Formula	System	Theory	Remark	Result
Br/Rh(100) with 3.5 Br atoms nm⁻² adsorbed on the originally clean surface	reaction 1/2 Br2(g) → Br(surface), 1.15 nm² cell	rev-vdW-DF2//r²SCAN+rVV10	r2SCAN+rVV10 missed its lab check	average reaction energy from zero to this coverage -2.42 eV; average reaction energy from 0.9 per nm² to this coverage -2.40 eV
initially bare W(110), after adsorbing 1.2 I per nm²	reaction I(g) → I(surface), 0.85 nm² cell	r²SCAN+rVV10	this method missed its lab check	average reaction energy from zero to this coverage -3.80 eV
AlN(10-10) with 1.1 × 10¹⁴ NH2 cm⁻² replaced by Br, starting from one NH2 per top Al and one H per top N	reaction NH2(surface) + HBr(g) → Br(surface) + NH3(g), 0.93 nm² cell	RPA@PBEsol//r²SCAN+rVV10	not checked against measurements	average reaction energy from zero to this coverage -0.96 eV
initially bare Nb(110), after adsorbing 3.3 O per nm²	reaction 1/2 O2(g) → O(surface), 0.92 nm² cell	rev-vdW-DF2//r²SCAN+rVV10	r2SCAN+rVV10 missed its lab check	average reaction energy from zero to this coverage -4.98 eV; average reaction energy from 1.1 per nm² to this coverage -5.03 eV